Calculated properties

1. TaO2 (space group Pbca), (010) surface, ending in O over Ta: r²SCAN mean tensile surface stress (τ<sub>11</sub> + τ<sub>22</sub>)/2 -2.2 N/m
2. wurtzite gallium(III) nitride, fluorine-hydrogen pair (F<sub>N</sub>–H<sub>i</sub>): HSE06 transition level ε(+3/+1) measured from the VBM 1.18 eV, transition level ε(+3/+1) measured down from the CBM 2.02 eV
3. boron nitride (BN) (space group P6<sub>3</sub>/mmc, hexagonal), carbon hopping between interstitial positions, hexagonal, doubly negative: r²SCAN migration barrier in the (0 0 1) plane 0.95 eV, E<sub>m</sub> (3D, upper bound) 2.23 eV
4. Al<sub>0.733</sub>Ru<sub>0.267</sub>P (space group F-43m, cubic), random solid solution: r²SCAN mean first-shell distance R for Al–P pairs 2.37 angstrom, mean first-shell distance R for Ru–P pairs 2.27 angstrom
5. scandium sesquisulfide (Sc<sub>2</sub>S<sub>3</sub>) (space group C2/m, monoclinic), chlorine dopant on a sulfur site (Cl<sub>S</sub>), most favourable growth environment for this defect, position 4i, (x, y, z) = (0.26, 0, 0.76): r2SCAN with HSE06 band edges formation energy (E<sub>F</sub> = E<sub>g</sub>/2) -0.47 eV
6. BeAs2 (space group C2/c), (001) surface, ending in BeAs over 2 As: r²SCAN height of occupied surface states above the valence-band maximum (VBM) 0.12 eV, mean tensile surface stress (τ<sub>11</sub> + τ<sub>22</sub>)/2 0.8 N/m
7. AuP10 (space group P-1), (011) surface, ending in P over 3 P, from the bulk band edges: r2SCAN+rVV10 E<sub>vac</sub> − E<sub>CBM</sub> 4.00 eV
8. BaLaAlTe4 (space group P2_1/m), (001) face, Ba-terminated, with Te beneath, from the bulk band edges: HSE06 ionisation energy 3.32 eV